DFT results

crystal; case; method; remark; result
W(CO)6 adsorbed at the fluorinated (-111) face of monoclinic ZrO2, 18.0 F per square nanometre; undissociated, 0.75 molecules/nm²; r2SCAN+rVV10; "the surface is metastable, as it has a lower form; a bond of the surface opens"; "net Bader charge of the adsorbate 0.05 e; change in vacuum level on adsorption -0.50 eV"
Ni(PF3)4 on the Ni/Si-terminated (111) surface of NiSi at an initial H coverage of 2.6 atoms nm⁻²; supercell area of 1.54 nm²; rev-vdW-DF2; -; "net Bader charge of the adsorbate -0.09 e; work function shift upon adsorption -0.02 eV; top harmonic vibrational frequency of the adsorbed species 894 cm⁻¹"
MoO(OH)I2* on Mo(110); -; rev-vdW-DF2; -; "net Bader charge of the adsorbate -1.99 e; adsorption-induced work function shift Δφ for a surface area of 1.12 nm² per adsorbate -0.80 eV; top harmonic vibrational frequency of the adsorbed species 3599 cm⁻¹"
CH2CH adsorbed on Rh(111); -; rev-vdW-DF2; -; "net Bader charge of the adsorbate -0.24 e; adsorption-induced work function shift Δφ for a surface area of 1.01 nm² per adsorbate -0.40 eV; top harmonic vibrational frequency of the adsorbed species 3069 cm⁻¹"